monoclinic hafnia in P21/c, #14, carbon–sulfur complex (C(O)–S(O)), charge 0, on the O site with 3 Hf at 2.04 to 2.14 Å and the O site with 4 Hf at 2.14 to 2.25 Å, atom: S with 1 C at 1.82 Å and 6 Hf at 2.51 to 3.04 Å, part of the defect; r2SCAN ΔSCF (remark: such values missed their lab check, which had only other elements); S 2p XPS chemical shift vs. S on the O site (q = 0) 1.63 eV; initial-state contribution to the S 2p core-level shift relative to substitutional S on the O site in charge state 0 1.76 eV; core-hole screening contribution to the S 2p binding-energy shift with respect to substitutional S_O with charge 0 -0.13 eV
alpha-quartz silica in P3221, #154, sulfur–oxygen complex (S(O)–O(i)), charge 0, atom: S with 1 O at 1.69 Å and 1 Si at 2.07 Å, part of the defect; r2SCAN ΔSCF (remark: such values missed their lab check, which had only other elements); S 2p XPS chemical shift vs. S on the O site (q = 0) 1.22 eV; initial-state contribution to the S 2p core-level shift relative to substitutional S on the O site in charge state 0 1.09 eV; core-hole screening contribution to the S 2p binding-energy shift with respect to substitutional S_O with charge 0 0.13 eV